DFT results

Compound	Symmetry	Theory	Remark	Mixing enthalpy with respect to F-43m GaP and F-43m BP [meV/atom]
tetragonal GaBP2	P-4m2	PBE	doubtful: the cell and its end members may not have kept one structure	233.0